Computed values

When a Sn–Se defect pair (Sn<sub>Si</sub>–Se<sub>Si</sub>) in Si (silicon) (net spin 0 μB at charge +2 and 1 μB at charge +1) is calculated with HSE06 (remark: such values missed their lab check), the structural relaxation energy of the q = +2 state from the atomic positions of the q = +1 state is 0.04 eV, the Huang–Rhys factor in charge state +2, starting from the geometry of charge state +1 is 1.5, the energy of the effective phonon mode at charge +2, 1D configuration coordinate for the +2/+1 transition is 24 meV, the structural relaxation energy of the q = +1 state from the atomic positions of the q = +2 state is 0.03 eV, the Huang–Rhys factor in charge state +1, starting from the geometry of charge state +2 is 1.4 and the energy of the effective phonon mode at charge +1, 1D configuration coordinate for the +2/+1 transition is 22 meV.

When a vacancy–S defect pair (Vac<sub>Ga</sub>–S<sub>N</sub>) in GaN (gallium nitride) (net spin 3 μB at charge +1 and 2 μB at charge 0, in a metastable form at charge 0) is calculated with DD-r2SCAN (remark: the spin is unsure; such values missed their lab check), the structural relaxation energy of the q = +1 state from the atomic positions of the q = 0 state is 0.63 eV, the Huang–Rhys factor in charge state +1, starting from the geometry of charge state 0 is 15, the energy of the effective phonon mode at charge +1, 1D configuration coordinate for the +1/0 transition is 36 meV, the structural relaxation energy of the q = 0 state from the atomic positions of the q = +1 state is 0.64 eV, the Huang–Rhys factor in charge state 0, starting from the geometry of charge state +1 is 15 and the energy of the effective phonon mode at charge 0, 1D configuration coordinate for the +1/0 transition is 38 meV.

When an Au dopant on a Hf site in ordered Hf<sub>0.5</sub>Zr<sub>0.5</sub>O<sub>2</sub> (No. 7) (net spin 0 μB at charge -3 and 1 μB at charge -4) is calculated with HSE06 (remark: it has rearranged away from the named sites; one charge is never the lowest (negative U); such values missed their lab check), the structural relaxation energy of the q = -3 state from the atomic positions of the q = -4 state is 1.50 eV, the Huang–Rhys factor in charge state -3, starting from the geometry of charge state -4 is 90, the energy of the effective phonon mode at charge -3, 1D configuration coordinate for the -3/-4 transition is 14 meV and the energy of the effective phonon mode at charge -4, 1D configuration coordinate for the -3/-4 transition is 18 meV.

When a Li–N defect pair (Li<sub>i</sub>–N<sub>O</sub>) in low quartz (silica) (net spin 1 μB at charge -1 and 0 μB at charge -2, in a metastable form at charge -1) is calculated with r2SCAN (remark: one charge is never the lowest (negative U); the pair isn't bound at some charges; from an extrapolated curve; such values missed their lab check), the structural relaxation energy of the q = -2 state from the atomic positions of the q = -1 state is 4.18 eV.

We ran HSE06 on a N dopant on an O site in cassiterite (tin dioxide) (net spin 1 μB at charge +4 and 2 μB at charge +3, in a metastable form at charge +4) (remark: it has rearranged away from the named sites; the same atoms are lower as another defect; one charge is never the lowest (negative U); an unsure charge correction; from an extrapolated curve; such values missed their lab check) and found that its structural relaxation energy of the q = +4 state from the atomic positions of the q = +3 state is 2.40 eV and its structural relaxation energy of the q = +3 state from the atomic positions of the q = +4 state is 3.83 eV.

We ran HISS on a vacancy–C defect pair (Vac<sub>N</sub>–C<sub>Si</sub>) in beta-silicon nitride (on the N site with 3 Si neighbours at a mean 1.74 Å, net spin 1 μB at charge -2 and 0 μB at charge -3, in a metastable form at charge -2) (remark: it has rearranged away from the named sites; the same atoms are lower as another defect; such values missed their lab check) and found that its structural relaxation energy of the q = -2 state from the atomic positions of the q = -3 state is 1.47 eV, its Huang–Rhys factor in charge state -2, starting from the geometry of charge state -3 is 23, its energy of the effective phonon mode at charge -2, 1D configuration coordinate for the -2/-3 transition is 60 meV, its structural relaxation energy of the q = -3 state from the atomic positions of the q = -2 state is 1.07 eV, its Huang–Rhys factor in charge state -3, starting from the geometry of charge state -2 is 16 and its energy of the effective phonon mode at charge -3, 1D configuration coordinate for the -2/-3 transition is 58 meV.

When a Mg–Mg defect pair (Mg<sub>Si</sub>–Mg<sub>Si</sub>) in 4H-silicon carbide (on the hexagonal site of Si and the quasi-cubic site of Si, net spin 3 μB at charge -1 and 2 μB at charge -2, in a metastable form at charge -2) is calculated with HISS (remark: the spin is unsure; the pair isn't bound at some charges; such values missed their lab check), the structural relaxation energy of the q = -1 state from the atomic positions of the q = -2 state is 0.46 eV, the Huang–Rhys factor in charge state -1, starting from the geometry of charge state -2 is 6.5, the energy of the effective phonon mode at charge -1, 1D configuration coordinate for the -1/-2 transition is 65 meV, the structural relaxation energy of the q = -2 state from the atomic positions of the q = -1 state is 0.52 eV, the Huang–Rhys factor in charge state -2, starting from the geometry of charge state -1 is 6.9 and the energy of the effective phonon mode at charge -2, 1D configuration coordinate for the -1/-2 transition is 71 meV.

When a H–Hf defect pair (H<sub>i</sub>–Hf<sub>Al</sub>) in corundum (aluminum oxide) (net spin 1 μB at charge +1 and 0 μB at charge 0) is calculated with HSE06 (remark: one charge is never the lowest (negative U); such values missed their lab check), the structural relaxation energy of the q = +1 state from the atomic positions of the q = 0 state is 1.71 eV, the Huang–Rhys factor in charge state +1, starting from the geometry of charge state 0 is 31, the energy of the effective phonon mode at charge +1, 1D configuration coordinate for the +1/0 transition is 48 meV, the structural relaxation energy of the q = 0 state from the atomic positions of the q = +1 state is 1.78 eV, the Huang–Rhys factor in charge state 0, starting from the geometry of charge state +1 is 31 and the energy of the effective phonon mode at charge 0, 1D configuration coordinate for the +1/0 transition is 50 meV.

We ran DD-r2SCAN on a vacancy–Si defect pair (Vac<sub>O</sub>–Si<sub>Hf</sub>) in baddeleyite-type hafnia (on the O site with 3 Hf neighbours at a mean 2.08 Å, net spin 0 μB at charge -2 and 1 μB at charge -3, in a metastable form at charge -2) (remark: it has rearranged away from the named sites; a lower electronic state was found; one charge is never the lowest (negative U); such values missed their lab check) and found that its structural relaxation energy of the q = -2 state from the atomic positions of the q = -3 state is 1.23 eV, its Huang–Rhys factor in charge state -2, starting from the geometry of charge state -3 is 28, its energy of the effective phonon mode at charge -2, 1D configuration coordinate for the -2/-3 transition is 39 meV and its energy of the effective phonon mode at charge -3, 1D configuration coordinate for the -2/-3 transition is 33 meV.